Relaxed structures from a DFT study of the reaction O-Zr(NMe2)(OH)2* + H2O → O-Zr(OH)3* + HNMe2 (co-reactant's ligand exchange; following O-H* + Zr(NMe2)4 → O-Zr(NMe2)3* + HNMe2 and then O-Zr(NMe2)3* + H2O → O-Zr(NMe2)2(OH)* + HNMe2 and then O-Zr(NMe2)2(OH)* + H2O → O-Zr(NMe2)(OH)2* + HNMe2; the grafted Zr is bonded to one O and one OH of the surface) on α-cristobalite SiO2(101) with 4.9 single silanols per nm²

They can include metastable forms, forms that only their symmetry keeps from distorting, and reference structures, such as a clean host or a free molecule. Many lattices were held, and may come from another functional. Learned potentials proposed many of the starting structures, and made any amorphous part.

A slab (2 C, 23 H, 1 N, 66 O, 32 Si and 1 Zr atoms), relaxed in r2SCAN+rVV10 with the first 40 atoms held:
125
Lattice="12.8567 0 0 -2.0524 12.6918 0 0 0 27.5" pbc="T T F"
H 7.08 2.814 6
H 3.353 5.987 6
H -0.375 9.16 6
H 8.755 12.333 6
H 1.73 0.184 6.474
H 10.859 3.357 6.474
H 7.132 6.53 6.474
H 3.405 9.703 6.474
O 5.86 1.102 7.332
O 2.133 4.275 7.332
O 11.262 7.448 7.332
O 7.535 10.621 7.332
Si 6.589 2.542 7.355
Si 2.862 5.715 7.355
Si -0.866 8.888 7.355
Si 8.264 12.061 7.355
Si 2.254 0.294 7.843
O 9.266 0.518 7.774
Si 11.383 3.467 7.843
O 5.539 3.691 7.774
Si 7.656 6.64 7.843
O 1.812 6.864 7.774
Si 3.929 9.813 7.843
O 10.942 10.037 7.774
O 0 2.816 7.898
O 9.129 5.989 7.898
O 5.402 9.162 7.898
O 1.675 12.335 7.898
Si 5.232 0.017 8.345
O 2.383 1.84 8.29
Si 1.505 3.19 8.345
O 11.512 5.013 8.29
Si 10.634 6.363 8.345
O 7.785 8.186 8.29
Si 6.907 9.536 8.345
O 4.058 11.358 8.29
O 7.806 2.577 8.414
O 4.078 5.75 8.414
O 0.351 8.923 8.414
O 9.48 12.096 8.414
Si 9.109 1.721 8.849
Si 1.649 8.063 8.848
Si 10.779 11.238 8.848
O 10.408 2.677 8.866
Si 5.377 4.893 8.854
O 6.68 5.848 8.865
O 2.952 9.02 8.868
O -0.773 12.191 8.867
O 5.251 0.662 9.828
O 1.547 3.836 9.821
O 10.647 7.009 9.825
O 6.924 10.153 9.838
O 8.948 1.131 10.347
O 1.436 7.451 10.327
O 10.56 10.66 10.338
O 5.185 4.319 10.351
O 0.123 2.154 11.231
O 1.784 11.677 11.244
Si 4.594 0.412 11.279
Si 0.894 3.578 11.269
O 9.212 5.366 11.272
Si 10.004 6.778 11.286
O 5.48 8.514 11.315
Si 6.3 9.905 11.302
O -0.135 4.774 11.611
O 9 7.988 11.646
O 3.589 1.61 11.663
O 5.296 11.132 11.653
Si 1.954 7.65 11.847
Si -1.748 10.854 11.848
Si 9.467 1.376 11.863
Si 5.694 4.521 11.878
O 3.418 7.008 12.048
O -0.287 10.188 11.993
O 10.926 0.743 12.127
O 7.161 3.878 12.08
O 9.573 2.941 12.218
O 2.105 9.22 12.196
O -1.591 12.419 12.223
O 5.821 6.082 12.269
Si 1.243 10.585 12.322
O 5.785 0.431 12.389
Si 12.483 1.101 12.365
O 2.049 3.597 12.399
Si 8.693 4.291 12.372
O 11.186 6.775 12.388
Si 4.939 7.43 12.405
O 7.465 9.944 12.42
Si 5.087 12.321 12.715
O 8.405 0.613 12.828
Si 3.374 2.757 12.8
O 4.66 3.739 12.846
Si -0.361 5.903 12.753
O 0.915 6.899 12.836
Si 8.811 9.116 12.803
O 10.076 10.119 12.846
O -0.139 1.763 13.836
O 1.453 11.181 13.796
O 8.821 4.897 13.87
O 5.163 8 13.899
H 0.769 1.722 14.173
O 3.037 2.122 14.248
H 9.709 5.103 14.191
O -0.691 5.196 14.181
O 4.781 11.674 14.211
H -0.36 4.3 14.315
O 8.676 8.48 14.283
H 7.911 7.916 14.443
H 4.55 8.596 14.381
H 5.29 10.897 14.483
H 3.735 1.647 14.753
Zr 2.641 11.417 15.349
O 3.77 9.714 15.549
O 4.98 0.689 15.601
H 5.759 1.249 15.648
H 0.918 9.296 15.987
H 3.592 9.102 16.269
H -0.44 10.068 16.807
C 0.644 9.893 16.867
N 1.381 11.146 16.905
H 0.84 9.277 17.758
H 3.605 0.235 17.987
C 1.006 11.983 18.023
H -0.071 12.209 17.999
H 1.217 11.493 18.985

A slab (2 C, 25 H, 1 N, 67 O, 32 Si and 1 Zr atoms), relaxed in r2SCAN+rVV10 with the first 40 atoms held:
128
Lattice="12.8567 0 0 -2.0524 12.6918 0 0 0 27.5" pbc="T T F"
H 7.08 2.814 6
H 3.353 5.987 6
H -0.375 9.16 6
H 8.755 12.333 6
H 1.73 0.184 6.474
H 10.859 3.357 6.474
H 7.132 6.53 6.474
H 3.405 9.703 6.474
O 5.86 1.102 7.332
O 2.133 4.275 7.332
O 11.262 7.448 7.332
O 7.535 10.621 7.332
Si 6.589 2.542 7.355
Si 2.862 5.715 7.355
Si -0.866 8.888 7.355
Si 8.264 12.061 7.355
Si 2.254 0.294 7.843
O 9.266 0.518 7.774
Si 11.383 3.467 7.843
O 5.539 3.691 7.774
Si 7.656 6.64 7.843
O 1.812 6.864 7.774
Si 3.929 9.813 7.843
O 10.942 10.037 7.774
O 0 2.816 7.898
O 9.129 5.989 7.898
O 5.402 9.162 7.898
O 1.675 12.335 7.898
Si 5.232 0.017 8.345
O 2.383 1.84 8.29
Si 1.505 3.19 8.345
O 11.512 5.013 8.29
Si 10.634 6.363 8.345
O 7.785 8.186 8.29
Si 6.907 9.536 8.345
O 4.058 11.358 8.29
O 7.806 2.577 8.414
O 4.078 5.75 8.414
O 0.351 8.923 8.414
O 9.48 12.096 8.414
Si 9.109 1.72 8.849
Si 1.647 8.062 8.848
O 10.408 2.678 8.866
Si 5.376 4.893 8.857
O 6.681 5.846 8.865
O 2.952 9.018 8.868
Si 10.78 11.238 8.85
O -0.774 12.194 8.865
O 5.248 0.66 9.829
O 1.542 3.848 9.814
O 10.645 7.006 9.826
O 6.927 10.158 9.836
O 8.947 1.13 10.347
O 1.418 7.448 10.322
O 10.581 10.658 10.342
O 5.183 4.327 10.359
O 0.121 2.155 11.215
Si 4.598 0.408 11.283
Si 0.883 3.585 11.256
O 9.208 5.36 11.271
Si 10.001 6.772 11.285
O 5.502 8.485 11.283
Si 6.301 9.888 11.295
O 1.79 11.671 11.253
O -0.155 4.771 11.599
O 8.997 7.985 11.643
O 3.589 1.604 11.667
O 5.282 11.102 11.655
Si 1.946 7.641 11.838
Si 9.461 1.367 11.866
Si 5.682 4.521 11.89
Si -1.739 10.86 11.858
O 3.412 6.994 12.01
O -0.278 10.204 12.038
O 10.926 0.75 12.129
O 7.151 3.882 12.094
O 9.554 2.932 12.228
O 2.105 9.207 12.189
O -1.592 12.427 12.225
O 5.807 6.078 12.299
Si 1.264 10.582 12.344
O 5.798 0.429 12.385
Si 12.484 1.111 12.358
O 2.045 3.614 12.376
Si 8.686 4.289 12.375
O 11.181 6.774 12.391
Si 4.923 7.432 12.386
O 7.462 9.935 12.417
Si -0.367 5.897 12.748
Si 5.084 12.295 12.714
O 8.406 0.585 12.825
Si 3.353 2.758 12.792
O 0.914 6.885 12.83
Si 8.814 9.114 12.798
O 10.072 10.124 12.843
O 4.652 3.725 12.854
O -0.129 1.786 13.823
O 1.526 11.168 13.811
O 8.826 4.903 13.871
O 5.101 8.068 13.857
H 0.788 1.766 14.142
O 2.972 2.128 14.232
H 9.719 5.095 14.185
O -0.694 5.182 14.174
O 4.79 11.637 14.213
H -0.371 4.282 14.297
O 8.686 8.476 14.278
H 4.393 8.556 14.347
H 7.97 7.847 14.418
H 5.242 10.8 14.399
H 3.65 1.597 14.717
H 5.665 1.307 15.275
Zr 2.666 11.397 15.408
O 4.926 0.723 15.468
O 3.548 9.541 15.454
H 0.927 9.224 16.228
H 3.885 9.16 16.27
H -0.552 10.155 16.518
C 0.471 9.977 16.879
N 1.253 11.207 16.88
O 4.12 11.631 17.375
H -0.369 12.46 17.398
H 4.364 12.558 17.488
H 3.29 0.463 17.663
C 0.659 12.229 17.718
H 0.401 9.545 17.889
H 3.374 11.484 17.978
H 0.602 11.912 18.772

A slab (2 C, 25 H, 1 N, 67 O, 32 Si and 1 Zr atoms), relaxed in r2SCAN+rVV10 with the first 40 atoms held:
128
Lattice="12.8567 0 0 -2.0524 12.6918 0 0 0 27.5" pbc="T T F"
H 7.08 2.814 6
H 3.353 5.987 6
H -0.375 9.16 6
H 8.755 12.333 6
H 1.73 0.184 6.474
H 10.859 3.357 6.474
H 7.132 6.53 6.474
H 3.405 9.703 6.474
O 5.86 1.102 7.332
O 2.133 4.275 7.332
O 11.262 7.448 7.332
O 7.535 10.621 7.332
Si 6.589 2.542 7.355
Si 2.862 5.715 7.355
Si -0.866 8.888 7.355
Si 8.264 12.061 7.355
Si 2.254 0.294 7.843
O 9.266 0.518 7.774
Si 11.383 3.467 7.843
O 5.539 3.691 7.774
Si 7.656 6.64 7.843
O 1.812 6.864 7.774
Si 3.929 9.813 7.843
O 10.942 10.037 7.774
O 0 2.816 7.898
O 9.129 5.989 7.898
O 5.402 9.162 7.898
O 1.675 12.335 7.898
Si 5.232 0.017 8.345
O 2.383 1.84 8.29
Si 1.505 3.19 8.345
O 11.512 5.013 8.29
Si 10.634 6.363 8.345
O 7.785 8.186 8.29
Si 6.907 9.536 8.345
O 4.058 11.358 8.29
O 7.806 2.577 8.414
O 4.078 5.75 8.414
O 0.351 8.923 8.414
O 9.48 12.096 8.414
Si 1.649 8.063 8.848
Si 10.781 11.239 8.848
Si 9.108 1.719 8.853
O 10.408 2.678 8.865
Si 5.376 4.891 8.854
O 6.68 5.846 8.865
O 2.952 9.02 8.866
O -0.774 12.195 8.865
O 5.252 0.678 9.818
O 1.533 3.851 9.812
O 10.644 7.001 9.829
O 6.92 10.171 9.832
O 5.177 4.307 10.346
O 1.442 7.458 10.33
O 10.587 10.658 10.342
O 8.951 1.132 10.355
O 0.094 2.182 11.228
O 1.773 11.698 11.218
Si 4.585 0.434 11.265
Si 0.873 3.603 11.256
O 9.209 5.368 11.291
Si 10.001 6.78 11.291
O 5.502 8.502 11.281
Si 6.296 9.908 11.295
O 3.577 1.634 11.633
O -0.153 4.804 11.595
O 9.002 7.999 11.641
O 5.274 11.114 11.669
Si 1.96 7.675 11.847
Si 9.448 1.367 11.881
Si 5.677 4.512 11.875
Si -1.738 10.876 11.855
O 7.146 3.873 12.082
O 3.423 7.032 12.06
O -0.275 10.23 12.062
O 10.915 0.757 12.161
O 9.546 2.934 12.237
O 5.817 6.075 12.245
O 2.105 9.244 12.19
O -1.602 12.444 12.215
Si 1.273 10.628 12.338
O 5.78 0.451 12.367
Si 12.474 1.127 12.37
O 2.034 3.636 12.375
Si 8.673 4.289 12.382
O 11.181 6.796 12.399
Si 4.956 7.435 12.388
O 7.469 9.957 12.406
Si -0.359 5.926 12.746
Si 5.052 12.313 12.72
O 8.388 0.584 12.837
Si 3.342 2.768 12.781
O 4.636 3.743 12.846
O 0.914 6.924 12.835
Si 8.814 9.132 12.792
O 10.082 10.133 12.849
O -0.108 1.784 13.837
O 1.552 11.241 13.786
O 8.799 4.9 13.881
O 5.217 8.03 13.862
H 0.824 1.797 14.115
O 2.95 2.112 14.201
H 9.689 5.101 14.196
O -0.667 5.216 14.181
O 4.719 11.629 14.211
H -0.34 4.318 14.304
O 8.681 8.495 14.275
H 7.924 7.916 14.421
H 4.543 8.522 14.401
H 5.202 10.809 14.4
H -0.076 9.305 14.542
H 3.617 1.53 14.667
H -0.588 11.6 15.283
H 1.124 8.353 15.435
O 3.711 9.484 15.443
Zr 2.706 11.284 15.44
O 4.707 0.626 15.451
C 0.285 9.042 15.537
H 5.288 1.223 15.929
H -0.531 8.554 16.081
N 0.727 10.269 16.23
H 3.979 9.172 16.314
C -0.36 11.265 16.296
H -1.266 10.839 16.741
H -0.036 12.125 16.888
H 1.001 10.03 17.18
O 3.014 11.323 17.427
H 2.897 12.008 18.086

A slab (2 C, 25 H, 1 N, 67 O, 32 Si and 1 Zr atoms), relaxed in r2SCAN+rVV10 with the first 40 atoms held:
128
Lattice="12.8567 0 0 -2.0524 12.6918 0 0 0 27.5" pbc="T T F"
H 7.08 2.814 6
H 3.353 5.987 6
H -0.375 9.16 6
H 8.755 12.333 6
H 1.73 0.184 6.474
H 10.859 3.357 6.474
H 7.132 6.53 6.474
H 3.405 9.703 6.474
O 5.86 1.102 7.332
O 2.133 4.275 7.332
O 11.262 7.448 7.332
O 7.535 10.621 7.332
Si 6.589 2.542 7.355
Si 2.862 5.715 7.355
Si -0.866 8.888 7.355
Si 8.264 12.061 7.355
Si 2.254 0.294 7.843
O 9.266 0.518 7.774
Si 11.383 3.467 7.843
O 5.539 3.691 7.774
Si 7.656 6.64 7.843
O 1.812 6.864 7.774
Si 3.929 9.813 7.843
O 10.942 10.037 7.774
O 0 2.816 7.898
O 9.129 5.989 7.898
O 5.402 9.162 7.898
O 1.675 12.335 7.898
Si 5.232 0.017 8.345
O 2.383 1.84 8.29
Si 1.505 3.19 8.345
O 11.512 5.013 8.29
Si 10.634 6.363 8.345
O 7.785 8.186 8.29
Si 6.907 9.536 8.345
O 4.058 11.358 8.29
O 7.806 2.577 8.414
O 4.078 5.75 8.414
O 0.351 8.923 8.414
O 9.48 12.096 8.414
Si 9.109 1.721 8.852
O 10.408 2.679 8.865
Si 5.378 4.892 8.852
O 6.679 5.851 8.865
Si 1.65 8.063 8.851
O 2.953 9.019 8.866
Si 10.78 11.237 8.854
O -0.775 12.193 8.866
O 5.224 0.664 9.824
O 1.525 3.844 9.816
O 10.663 7.015 9.819
O 6.908 10.176 9.831
O 5.198 4.308 10.349
O 1.457 7.45 10.333
O 10.572 10.657 10.348
O 8.947 1.147 10.357
O 0.097 2.173 11.246
O 9.176 5.373 11.22
Si 4.558 0.452 11.281
Si 0.86 3.603 11.26
Si 9.979 6.779 11.253
O 5.442 8.554 11.282
Si 6.254 9.955 11.284
O 1.73 11.726 11.284
O 3.563 1.673 11.631
O -0.178 4.802 11.58
O 8.966 7.993 11.58
O 5.257 11.175 11.648
Si 9.434 1.393 11.885
Si 5.671 4.535 11.882
Si 1.924 7.69 11.865
Si 11.081 10.859 11.876
O 7.144 3.928 12.147
O 3.393 7.065 12.132
O -0.313 10.224 12.083
O 10.895 0.78 12.173
O 9.542 2.964 12.236
O 5.8 6.112 12.222
O 2.065 9.258 12.186
O -1.653 12.426 12.245
O 5.763 0.502 12.368
Si 12.457 1.127 12.39
O 2.017 3.661 12.383
Si 8.688 4.327 12.365
O 11.128 6.784 12.393
Si 4.932 7.461 12.37
O 7.421 9.967 12.406
Si 1.229 10.634 12.389
Si -0.401 5.921 12.733
Si 8.747 9.101 12.743
Si 5.028 12.353 12.732
O 8.365 0.632 12.838
Si 3.33 2.797 12.788
O 4.621 3.782 12.849
O 0.868 6.921 12.825
O 10.021 10.091 12.839
O 8.928 5.011 13.828
O -0.13 1.794 13.852
O 5.139 8.086 13.871
O 1.499 11.203 13.85
H 9.843 4.974 14.148
H 0.793 1.775 14.156
O 2.96 2.152 14.216
O -0.751 5.195 14.151
H 6.054 8.088 14.19
O 8.395 8.358 14.154
O 4.696 11.702 14.209
H -0.336 4.342 14.326
H 8.766 7.477 14.289
H 5.129 10.871 14.446
H 3.645 1.634 14.727
H 3.877 9.001 15.135
Zr 2.55 11.432 15.539
O 4.748 0.765 15.555
H 5.524 1.308 15.717
O 3.561 9.7 15.723
H -0.421 9.672 16.827
H 1.252 9.089 16.932
N 1.058 11.184 16.909
H -0.838 12.127 16.933
H 2.607 0.525 17.1
H 4.392 10.688 17.221
C 0.566 9.867 17.274
O 4.212 11.644 17.29
C 0.168 12.232 17.371
H 3.803 11.786 18.151
H 0.454 9.769 18.366
H 0.048 12.201 18.466

A slab (2 C, 25 H, 1 N, 67 O, 32 Si and 1 Zr atoms), relaxed in r2SCAN+rVV10 with the first 40 atoms held:
128
Lattice="12.8567 0 0 -2.0524 12.6918 0 0 0 27.5" pbc="T T F"
H 7.08 2.814 6
H 3.353 5.987 6
H -0.375 9.16 6
H 8.755 12.333 6
H 1.73 0.184 6.474
H 10.859 3.357 6.474
H 7.132 6.53 6.474
H 3.405 9.703 6.474
O 5.86 1.102 7.332
O 2.133 4.275 7.332
O 11.262 7.448 7.332
O 7.535 10.621 7.332
Si 6.589 2.542 7.355
Si 2.862 5.715 7.355
Si -0.866 8.888 7.355
Si 8.264 12.061 7.355
Si 2.254 0.294 7.843
O 9.266 0.518 7.774
Si 11.383 3.467 7.843
O 5.539 3.691 7.774
Si 7.656 6.64 7.843
O 1.812 6.864 7.774
Si 3.929 9.813 7.843
O 10.942 10.037 7.774
O 0 2.816 7.898
O 9.129 5.989 7.898
O 5.402 9.162 7.898
O 1.675 12.335 7.898
Si 5.232 0.017 8.345
O 2.383 1.84 8.29
Si 1.505 3.19 8.345
O 11.512 5.013 8.29
Si 10.634 6.363 8.345
O 7.785 8.186 8.29
Si 6.907 9.536 8.345
O 4.058 11.358 8.29
O 7.806 2.577 8.414
O 4.078 5.75 8.414
O 0.351 8.923 8.414
O 9.48 12.096 8.414
Si 1.647 8.063 8.849
Si 10.779 11.239 8.849
Si 9.108 1.719 8.853
O 10.408 2.676 8.867
Si 5.377 4.894 8.859
O 6.683 5.845 8.865
O 2.953 9.017 8.868
O -0.774 12.193 8.865
O 5.247 0.663 9.829
O 1.536 3.843 9.816
O 10.644 7.001 9.828
O 6.953 10.156 9.833
O 1.419 7.457 10.327
O 10.568 10.66 10.339
O 8.942 1.135 10.356
O 5.18 4.351 10.371
O 0.101 2.159 11.223
O 5.518 8.456 11.238
O 1.773 11.673 11.23
Si 4.591 0.404 11.28
Si 0.872 3.584 11.256
O 9.219 5.337 11.271
Si 9.998 6.759 11.284
Si 6.308 9.865 11.277
O -0.16 4.777 11.597
O 8.983 7.964 11.639
O 5.274 11.074 11.606
O 3.594 1.605 11.675
Si 1.931 7.659 11.847
Si 9.437 1.352 11.885
Si 5.662 4.539 11.909
Si 11.097 10.863 11.855
O 3.401 7.022 12.034
O -0.299 10.209 12.032
O 7.135 3.91 12.115
O 10.909 0.753 12.152
O 2.08 9.225 12.203
O -1.612 12.429 12.229
O 9.511 2.912 12.273
O 5.775 6.091 12.349
Si 1.239 10.602 12.337
O 5.796 0.398 12.382
Si 12.468 1.114 12.37
O 2.033 3.61 12.377
Si 8.675 4.293 12.39
O 11.174 6.774 12.394
Si 4.915 7.463 12.384
O 7.449 9.91 12.421
Si -0.374 5.898 12.75
Si 5.072 12.238 12.693
O 8.389 0.535 12.829
Si 3.339 2.755 12.801
O 0.904 6.89 12.835
Si 8.807 9.094 12.795
O 10.05 10.123 12.835
O 4.634 3.729 12.862
O -0.133 1.786 13.834
O 5.103 8.207 13.804
O 1.484 11.228 13.79
O 8.833 4.94 13.872
H 0.791 1.784 14.139
O 2.953 2.124 14.236
H 9.735 5.097 14.182
O -0.705 5.176 14.171
H 5.158 10.618 14.238
O 4.772 11.507 14.16
H -0.376 4.277 14.294
O 8.708 8.446 14.272
H 8.11 7.701 14.387
H 4.388 8.579 14.381
H 3.647 1.604 14.726
H 5.618 1.188 14.8
O 4.951 0.749 15.338
Zr 2.619 11.387 15.403
O 3.516 9.524 15.483
H -0.199 12.178 15.569
H 3.099 8.859 16.039
H -0.898 10.959 16.646
C -0.137 11.751 16.575
N 1.195 11.227 16.835
H 6.35 0.091 17.032
H 5.081 11.437 17.026
O 4.204 11.824 17.131
H -0.401 12.54 17.294
C 1.309 10.647 18.156
H 0.603 9.813 18.286
H 2.32 10.27 18.329
H 1.091 11.387 18.941

A slab (2 C, 25 H, 1 N, 67 O, 32 Si and 1 Zr atoms), relaxed in r2SCAN+rVV10 with the first 40 atoms held:
128
Lattice="12.8567 0 0 -2.0524 12.6918 0 0 0 27.5" pbc="T T F"
H 7.08 2.814 6
H 3.353 5.987 6
H -0.375 9.16 6
H 8.755 12.333 6
H 1.73 0.184 6.474
H 10.859 3.357 6.474
H 7.132 6.53 6.474
H 3.405 9.703 6.474
O 5.86 1.102 7.332
O 2.133 4.275 7.332
O 11.262 7.448 7.332
O 7.535 10.621 7.332
Si 6.589 2.542 7.355
Si 2.862 5.715 7.355
Si -0.866 8.888 7.355
Si 8.264 12.061 7.355
Si 2.254 0.294 7.843
O 9.266 0.518 7.774
Si 11.383 3.467 7.843
O 5.539 3.691 7.774
Si 7.656 6.64 7.843
O 1.812 6.864 7.774
Si 3.929 9.813 7.843
O 10.942 10.037 7.774
O 0 2.816 7.898
O 9.129 5.989 7.898
O 5.402 9.162 7.898
O 1.675 12.335 7.898
Si 5.232 0.017 8.345
O 2.383 1.84 8.29
Si 1.505 3.19 8.345
O 11.512 5.013 8.29
Si 10.634 6.363 8.345
O 7.785 8.186 8.29
Si 6.907 9.536 8.345
O 4.058 11.358 8.29
O 7.806 2.577 8.414
O 4.078 5.75 8.414
O 0.351 8.923 8.414
O 9.48 12.096 8.414
Si 1.646 8.063 8.847
Si 10.778 11.239 8.848
Si 9.106 1.718 8.858
O 10.408 2.674 8.866
Si 5.378 4.897 8.861
O 6.685 5.845 8.864
O 2.953 9.015 8.869
O -0.774 12.192 8.865
O 5.25 0.658 9.829
O 1.537 3.824 9.826
O 10.649 7 9.828
O 6.973 10.162 9.827
O 1.404 7.454 10.322
O 10.558 10.659 10.337
O 8.927 1.146 10.365
O 5.18 4.385 10.383
O 0.072 2.154 11.229
O 5.523 8.454 11.199
O 1.726 11.682 11.205
Si 4.578 0.397 11.272
Si 0.869 3.565 11.265
O 9.236 5.31 11.256
Si 9.999 6.742 11.278
Si 6.309 9.867 11.26
O -0.15 4.774 11.599
O 8.97 7.934 11.636
O 5.272 11.074 11.567
O 3.602 1.62 11.652
Si 1.913 7.668 11.84
Si 9.397 1.339 11.906
Si 5.643 4.579 11.928
Si 11.07 10.859 11.859
O 3.386 7.038 12.023
O -0.325 10.208 12.041
O 7.118 3.962 12.142
O 10.875 0.752 12.169
O 2.056 9.235 12.187
O -1.648 12.424 12.239
O 9.462 2.896 12.319
Si 1.213 10.613 12.321
O 5.761 0.353 12.386
Si 12.435 1.111 12.376
O 2.014 3.571 12.403
Si 8.668 4.302 12.398
O 5.744 6.128 12.396
O 11.17 6.764 12.393
Si 4.894 7.506 12.364
O 7.436 9.889 12.418
Si -0.374 5.893 12.749
Si 5.038 12.2 12.693
O 8.352 0.504 12.838
Si 3.35 2.743 12.803
O 0.896 6.895 12.838
Si 8.789 9.065 12.79
O 10.022 10.108 12.829
O 4.608 3.761 12.861
O 5.029 8.374 13.728
O -0.161 1.784 13.841
O 1.48 11.239 13.771
O 8.863 4.997 13.86
H 5.055 10.435 14.03
H 0.76 1.765 14.146
O 4.747 11.362 14.106
O 3.011 2.081 14.234
H 9.775 5.073 14.175
O -0.706 5.169 14.171
H -0.373 4.272 14.292
H 8.345 7.494 14.306
O 8.68 8.396 14.259
H 4.312 8.526 14.399
H 3.704 1.538 14.697
Zr 2.6 11.283 15.401
O 4.857 0.614 15.497
O 3.368 9.326 15.532
H 2.722 8.666 15.807
H -0.022 12.31 15.762
H 5.283 1.206 16.12
H -0.907 10.966 16.494
C -0.063 11.656 16.64
H 5.197 11.762 16.576
N 1.187 10.931 16.808
H 4.618 10.358 16.857
O 4.429 11.308 16.943
H -0.282 12.288 17.514
H 0.391 9.301 17.893
C 1.177 10.069 17.966
H 2.139 9.561 18.08
H 0.992 10.637 18.89

A slab (2 C, 25 H, 1 N, 67 O, 32 Si and 1 Zr atoms), relaxed in r2SCAN+rVV10 with the first 40 atoms held:
128
Lattice="12.8567 0 0 -2.0524 12.6918 0 0 0 27.5" pbc="T T F"
H 7.08 2.814 6
H 3.353 5.987 6
H -0.375 9.16 6
H 8.755 12.333 6
H 1.73 0.184 6.474
H 10.859 3.357 6.474
H 7.132 6.53 6.474
H 3.405 9.703 6.474
O 5.86 1.102 7.332
O 2.133 4.275 7.332
O 11.262 7.448 7.332
O 7.535 10.621 7.332
Si 6.589 2.542 7.355
Si 2.862 5.715 7.355
Si -0.866 8.888 7.355
Si 8.264 12.061 7.355
Si 2.254 0.294 7.843
O 9.266 0.518 7.774
Si 11.383 3.467 7.843
O 5.539 3.691 7.774
Si 7.656 6.64 7.843
O 1.812 6.864 7.774
Si 3.929 9.813 7.843
O 10.942 10.037 7.774
O 0 2.816 7.898
O 9.129 5.989 7.898
O 5.402 9.162 7.898
O 1.675 12.335 7.898
Si 5.232 0.017 8.345
O 2.383 1.84 8.29
Si 1.505 3.19 8.345
O 11.512 5.013 8.29
Si 10.634 6.363 8.345
O 7.785 8.186 8.29
Si 6.907 9.536 8.345
O 4.058 11.358 8.29
O 7.806 2.577 8.414
O 4.078 5.75 8.414
O 0.351 8.923 8.414
O 9.48 12.096 8.414
Si 1.646 8.063 8.846
Si 10.779 11.238 8.849
Si 9.109 1.721 8.852
O 10.409 2.678 8.865
Si 5.378 4.893 8.855
O 6.681 5.85 8.866
O 2.954 9.016 8.87
O -0.773 12.192 8.867
O 5.259 0.661 9.829
O 1.548 3.83 9.824
O 10.657 7.021 9.821
O 6.91 10.148 9.839
O 1.401 7.448 10.317
O 10.566 10.655 10.339
O 8.953 1.147 10.357
O 5.198 4.319 10.354
O 0.138 2.131 11.237
O 9.238 5.334 11.223
O 1.799 11.655 11.22
Si 4.607 0.394 11.28
Si 0.906 3.557 11.273
Si 10.02 6.75 11.273
Si 6.303 9.92 11.315
O 5.499 8.521 11.368
O -0.131 4.747 11.62
O 3.592 1.587 11.665
O 8.992 7.933 11.668
O 5.308 11.145 11.669
Si 1.952 7.63 11.825
Si -1.734 10.839 11.849
Si 9.467 1.373 11.878
Si 5.699 4.519 11.884
O 3.418 6.978 11.96
O -0.271 10.18 11.993
O 10.928 0.741 12.134
O 7.176 3.899 12.096
O 2.114 9.194 12.19
O -1.596 12.399 12.241
O 9.58 2.937 12.255
O 5.817 6.078 12.287
Si 1.266 10.57 12.309
O 5.781 0.406 12.403
Si 12.487 1.088 12.375
O 2.064 3.582 12.399
Si 8.714 4.297 12.358
O 11.195 6.754 12.383
Si 4.912 7.413 12.408
O 7.51 9.976 12.39
O 8.403 0.619 12.84
Si 3.386 2.736 12.802
O 4.675 3.716 12.843
Si -0.35 5.884 12.752
O 0.929 6.874 12.832
Si 8.816 9.1 12.776
O 10.099 10.074 12.842
Si 5.089 12.311 12.763
O -0.129 1.75 13.845
O 8.892 4.986 13.826
O 1.496 11.173 13.775
O 5.019 7.93 13.929
H 0.78 1.706 14.18
H 9.797 5.011 14.168
O -0.698 5.189 14.185
O 4.817 11.671 14.247
O 3.051 2.109 14.252
H -0.324 4.315 14.348
H 8.419 7.524 14.315
O 8.555 8.478 14.26
H 4.403 8.561 14.36
H 5.56 11.095 14.667
H 3.755 1.642 14.76
H 7.054 9.568 15.067
Zr 2.703 11.433 15.31
O 6.426 10.165 15.51
O 5.011 0.715 15.58
H 5.8 1.261 15.596
O 3.698 9.639 15.618
H 5.664 9.614 15.761
H 0.829 9.413 15.934
H 3.308 9.033 16.257
C 0.598 10.025 16.816
H -0.476 10.255 16.768
N 1.395 11.24 16.844
H 0.767 9.402 17.709
H 3.674 0.337 17.901
C 1.033 12.111 17.94
H -0.031 12.384 17.886
H 1.197 11.629 18.915
